Calculated properties

According to MACE-MPA-0 (machine-learned potential), Sn2CGe [P-4m2] has a C44 of 34.02 GPa, an isotropic Poisson ratio (VRH) of 0.346, an empirical-model Hv of 4.029 GPa, a polycrystalline longitudinal elastic wave velocity v_l of 4.339 km/s, a polycrystalline transverse sound velocity of 2.107 km/s and an elastic-constant Debye temperature T_D of 250.6 K.
At the PBE+D3 level, Ga4SbAs2P [P-42m] (remark: doubtful) shows a C44 of 46.46 GPa, an isotropic Poisson ratio (VRH) of 0.241, an empirical-model Hv of 5.747 GPa, a polycrystalline longitudinal elastic wave velocity v_l of 4.726 km/s, a polycrystalline transverse sound velocity of 2.762 km/s and an elastic-constant Debye temperature T_D of 315.3 K.
According to PET-OMAD-S (machine-learned potential), In2GaAlS6 (indium gallium aluminum sulfide) [R3] (R3 order with 88% unlike pairs) has a C44 of 23.24 GPa, a Γ-point frequency of the computational cell's topmost phonon branch of 372.6 1/cm, an energy relative to the R3 ordering with 25% unlike pairs of 16.73 meV/atom, an isotropic Poisson ratio (VRH) of 0.344, a polycrystalline longitudinal elastic wave velocity v_l of 5.332 km/s and a polycrystalline transverse sound velocity of 2.602 km/s.
According to PET-OMat-S (machine-learned potential), the Fe-Pt-Pd compound Fe2Pt3Pd3 [P-4m2] has a C44 of 101.6 GPa, an isotropic Poisson ratio (VRH) of 0.317, a polycrystalline longitudinal elastic wave velocity v_l of 4.336 km/s, a polycrystalline transverse sound velocity of 2.246 km/s and an elastic-constant Debye temperature T_D of 305.0 K.
At the EAM (force field) level, the Co-Fe-Pt compound Co4FePt3 [I4/mmm] shows a C44 of 93.17 GPa.
According to PW91, fcc Ir has a C44 of 250.2 GPa, an isotropic Poisson ratio (VRH) of 0.241, a polycrystalline longitudinal elastic wave velocity v_l of 5.388 km/s, a polycrystalline transverse sound velocity of 3.146 km/s and an elastic-constant Debye temperature T_D of 424.4 K. When it is measured, the C44 is 256 GPa (fcc, 298 K), the Poisson's ratio is 0.26 (fcc, 298 K, annealed), the longitudinal speed of sound is 5380 m/s (fcc, 293 K), the transverse speed of sound is 3050 m/s (fcc) and the Debye temperature is 420 K (calorimetric, limit T to 0 K).
At the PET-OMat-S (machine-learned potential) level, Li4GaH4 (lithium gallium hydride) [I4/m] shows a C44 of 45.93 GPa, an isotropic Poisson ratio (VRH) of 0.118, a polycrystalline longitudinal elastic wave velocity v_l of 6.459 km/s, a polycrystalline transverse sound velocity of 4.251 km/s and an elastic-constant Debye temperature T_D of 647.4 K.
According to DFT (PBEsol), Hg2BeTe3 (mercury beryllium telluride) [P3m1] (remark: doubtful: the k-mesh, or the interpolation on it, may be too coarse) has a C44 of 15.72 GPa, an isotropic Poisson ratio (VRH) of 0.349, a polycrystalline longitudinal elastic wave velocity v_l of 3.012 km/s, a polycrystalline transverse sound velocity of 1.452 km/s and an elastic-constant Debye temperature T_D of 155.9 K.
At the EAM (force field) level, CoNi2Pd [I-4m2] shows a C44 of 86.39 GPa, an isotropic Poisson ratio (VRH) of 0.341, a polycrystalline longitudinal elastic wave velocity v_l of 4.937 km/s, a polycrystalline transverse sound velocity of 2.423 km/s and an elastic-constant Debye temperature T_D of 352.8 K.
At the PW91 level, fcc Pd shows a C44 of 61.67 GPa, an isotropic Poisson ratio (VRH) of 0.385, a polycrystalline longitudinal elastic wave velocity v_l of 4.417 km/s, a polycrystalline transverse sound velocity of 1.908 km/s and an elastic-constant Debye temperature T_D of 258.2 K. In the lab, Pd (Fm-3m) shows a C44 of 71.2 GPa (single crystal), a Poisson's ratio of 0.39 (fcc, 298 K, annealed), a longitudinal speed of sound of 4540 m/s (fcc, 293 K), a transverse speed of sound of 1900 m/s (fcc) and a Debye temperature of 275 K (fcc, calorimetric, approximate).
At the SevenNet-l3i5 (machine-learned potential) level, Sr3NiFe2O6 (strontium nickel iron oxide) [P4/mmm] shows a C44 of 33.02 GPa.
According to EAM (force field), the Pt-Ni-Cu compound PtNi2Cu4 [R3m] has a C44 of 47.54 GPa.
According to DFT-LDA, the Au-Sn compound Au3Sn [P-6m2] has a C44 of -9.92 GPa.
According to PET-MAD-S 1.6 (machine-learned potential), ordered Cd0.5Zn0.5Te [P3m1] has a C44 of 10.07 GPa, an isotropic Poisson ratio (VRH) of 0.348, a polycrystalline longitudinal elastic wave velocity v_l of 3.260 km/s, a polycrystalline transverse sound velocity of 1.574 km/s and an elastic-constant Debye temperature T_D of 166.3 K.
At the PET-OMAD-S+D3(BJ) (machine-learned potential) level, InGaSeTe [R3m] shows a C44 of 15.77 GPa.
At the SevenNet-0 (machine-learned potential) level, Sc2BiAlO6 (scandium bismuth aluminum oxide) [R3] shows a C44 of 68.60 GPa, an isotropic Poisson ratio (VRH) of 0.286, a polycrystalline longitudinal elastic wave velocity v_l of 6.281 km/s, a polycrystalline transverse sound velocity of 3.438 km/s and an elastic-constant Debye temperature T_D of 501.2 K.